Q: What does HSE06 give for TlSbO2 in Cc?
A: The calculated band gap is 3.1 eV.

Q: What does HSE06 give for TiSi2O6 in I-42d?
A: The calculated band gap is 6.2 eV.

Task: estimate the PBEsol result for Ga2Ge2O7 in C2/m.
Answer: calculated band gap 2.5 eV

Task: estimate the HSE06 result for 3R-NbS2 in R3m.
Answer: calculated band gap 0.6 eV
In the lab, NbS2 (2H, P63/mmc) shows a band gap of 0 eV (a metal, no gap).